Simulation summary

PBE predicts that Al_Ge (site 2 of 2) in HfZrGe2O8 in I-4 (1 in 4) (remark: doubtful: it includes the strain energy of another functional's geometry) has a ΔE_sub of -1.8 eV.